ZrTiSe3Te (Cm) was studied in PBEsol+DMFT, where its long-time d-shell moment in the paramagnet (maximum over sites) equals 0.079 μ_B, its maximum equal-time d-shell moment equals 1.485 μ_B and its QP mass enhancement equals 1.088.

Within PBEsol+DMFT, BaVBr6 (R-3) is found to have a long-time d-shell moment in the paramagnet (maximum over sites) of 1.156 μ_B, a maximum equal-time d-shell moment of 1.808 μ_B and a QP mass enhancement of 2.970.

MgPd5Ag2 (I4/mmm) was studied in PBEsol+DMFT, where its long-time d-shell moment in the paramagnet (maximum over sites) equals 0.041 μ_B, its maximum equal-time d-shell moment equals 0.552 μ_B and its QP mass enhancement equals 1.046.

Within PBEsol+DMFT, MgCrMn2B4 (Pmmm) is found to have a long-time d-shell moment in the paramagnet (maximum over sites) of 0.430 μ_B, a maximum equal-time d-shell moment of 1.926 μ_B and a QP mass enhancement of 1.449.

Ti (Pm-3n) was studied in PBEsol+DMFT, where its long-time d-shell moment in the paramagnet (maximum over sites) equals 0.462 μ_B, its maximum equal-time d-shell moment equals 1.722 μ_B and its QP mass enhancement equals 1.353.

V2Se (P4/nmm) (+2.4% uniaxial strain along [001]) was studied in PBEsol+DMFT, where its long-time d-shell moment in the paramagnet (maximum over sites) equals 0.281 μ_B, its maximum equal-time d-shell moment equals 1.907 μ_B and its QP mass enhancement equals 1.309.

Within PBEsol+DMFT, MnP-type palladium monogermanide is found to have a long-time d-shell moment in the paramagnet (maximum over sites) of 0.000 μ_B, a maximum equal-time d-shell moment of 0.778 μ_B and a QP mass enhancement of 1.016.

MnTiF6 (P-1) was studied in PBEsol+DMFT, where its long-time d-shell moment in the paramagnet (maximum over sites) equals 4.893 μ_B and its maximum equal-time d-shell moment equals 4.904 μ_B.

Within PBEsol+DMFT, VMn2Ge (P4/mmm) is found to have a long-time d-shell moment in the paramagnet (maximum over sites) of 0.540 μ_B, a maximum equal-time d-shell moment of 1.970 μ_B and a QP mass enhancement of 1.689.

Within PBEsol+DMFT, Ag2Sb2MnSe6 (C2/m) (same cell size and shape as Ag2Sb2MnS6) is found to have a long-time d-shell moment in the paramagnet (maximum over sites) of 4.192 μ_B and a maximum equal-time d-shell moment of 4.271 μ_B.

Mg2ZrMnN4 (P2/m) was studied in PBEsol+DMFT, where its long-time d-shell moment in the paramagnet (maximum over sites) equals 3.040 μ_B and its maximum equal-time d-shell moment equals 3.277 μ_B.

Within PBEsol+DMFT, YFeIn (C2/m) (under 6 GPa) is found to have a long-time d-shell moment in the paramagnet (maximum over sites) of 0.604 μ_B, a maximum equal-time d-shell moment of 1.843 μ_B and a QP mass enhancement of 1.727.

Within PBEsol+DMFT, Ti4Ge3O (Cmmm) is found to have a long-time d-shell moment in the paramagnet (maximum over sites) of 0.183 μ_B, a maximum equal-time d-shell moment of 1.625 μ_B and a QP mass enhancement of 1.222.

Mn2Cl2BrI (R3m) (+1% uniaxial deformation along [0001]) was studied in PBEsol+DMFT, where its long-time d-shell moment in the paramagnet (maximum over sites) equals 4.880 μ_B and its maximum equal-time d-shell moment equals 4.892 μ_B.

Within PBEsol+DMFT, Ta3Mo4 (I4mm) is found to have a long-time d-shell moment in the paramagnet (maximum over sites) of 0.092 μ_B, a maximum equal-time d-shell moment of 1.752 μ_B and a QP mass enhancement of 1.053.

Mo2CrRuN4 (P-3m1) (P-3m1-type order, 18% pairs of dissimilar atoms) was studied in PBEsol+DMFT, where its long-time d-shell moment in the paramagnet (maximum over sites) equals 0.979 μ_B, its maximum equal-time d-shell moment equals 2.123 μ_B and its QP mass enhancement equals 1.561.